DFT results

1. γ-Ge₃N₄ (space group Fd3̄m): SevenNet-0 (machine-learned potential) ΔEf -0.01 eV per atom [experiment: Ge3N4 (phase not stated): formation enthalpy -15.7 kcal/mol (298 K)]
2. RuCoRh (space group I4mm): PET-OMat-S (machine-learned potential) bulk modulus 216 GPa
3. HgGaS₂Cl (space group P2/m): DFT-r2SCAN calculated band gap 0.98 eV
4. NaPF₆ (space group R3̄): SCAN calculated band gap 8.33 eV
5. Ti₅C₂N₃ (space group R3̄m), under biaxial strain of -2% in the (0001) plane: GFN1-xTB (tight binding) volume per atom 9.2 A^3/atom
6. TaNbP₂ (space group Fmm2): PET-OMat-S (machine-learned potential) bulk modulus 195 GPa
7. YGaAl2O6 (space group R32), +2% biaxial strain in the (0001) plane: HSE06@PBE calculated minimum direct energy gap 4.013 eV
8. In6P3As2Sb (space group P-4m2), at 4 GPa: revTPSS calculated band gap 0.31 eV
9. Bi₂FeAlO₆ (space group R3), under biaxial strain of +2% in the (0001) plane: PBEsol0 (remark: not the ground state) magnetic moment 0.50 μB/atom
10. HfZr3O8 (space group I-42m): PET-MAD-S 1.6 (machine-learned potential) volume per atom 11.3 A^3/atom
11. HfNbCN (space group P4/mmm): DFT-PBE product of resistivity and electron mean free path in the ab plane 7.696 10⁻¹⁶ Ω m², out-of-plane (c-axis) ρλ product 7.301 10⁻¹⁶ Ω m²
12. RuCu₃ (space group P4/mmm): DFT (LDA) volume per atom 11.6 A^3/atom
13. Zn₅HgSe₂Te₄ (space group P3m1): PBE+D4 volume per atom 27.6 A^3/atom
14. MoTe₂, two-dimensional structure: DFT (LDA) (remark: without LO-TO splitting) top zone-centre optical mode 299 1/cm
15. In₂AuCl₃ (space group P3̄m1), under 1.5 GPa: DFT-PBEsol lattice parameter a 4.181 angstrom, calculated density 5.862 g/cm^3, average distance from each atom to its closest neighbor 2.884 angstrom, smallest first-neighbour distance of indium 3.030 angstrom, longest center-to-vertex distance in the In coordination polyhedron 3.064 angstrom, relative volume variation -3.818 %
16. AgGaTe2 (space group C2/m): DFT-r2SCAN average distance from the Ag site to its 6 nearest neighbors 2.951 angstrom
17. Cu2STe (space group Cm): MACE-MPA-0 (machine-learned potential) (remark: doubtful) volume per atom 21.3 A^3/atom
18. HfTa₃O₈ (space group P4/mmm): SevenNet-0 (machine-learned potential) bulk modulus 251 GPa
19. Fe₂PBr (space group P4mm), ferromagnetic (001) sheets with alternating magnetization: DFT (LDA) DOS within ~0.4 eV of EF 0.696 states/eV per atom, maximum site-projected spin moment 2.411 Bohr magnetons
20. SbSc₃O₆ (space group R3): DFT-PBEsol calculated density 4.763 g/cm^3, average distance from each atom to its closest neighbor 2.089 angstrom, lattice parameter a 5.485 angstrom, length of lattice vector c 14.15 angstrom, average distance from the Sc site to its 6 nearest neighbors 2.127 angstrom
21. Ga₂NP (space group P3m1), under biaxial strain of -1.5% in the (0001) plane: revPBE (remark: doubtful: it includes the strain energy of another functional's geometry) total energy per atom referenced to zero strain -0.984 meV atom⁻¹
22. layered perovskite KLaTiO₄, under biaxial strain of -0.8% in the (001) plane: DFT-r2SCAN electron effective mass m* 0.88 mₑ
23. TaWSe₄ (space group P3̄m1): DFT-PBE DOS within ~0.4 eV of EF 0.350 states/eV per atom
24. TaNbO₅ (space group P2/m), [001], [010] shear strain component = +2.25%: DFT-r2SCAN average distance from each atom to its closest neighbor 1.933 angstrom, smallest first-neighbour distance of niobium 1.859 angstrom, longest center-to-vertex distance in the Nb coordination polyhedron 2.094 angstrom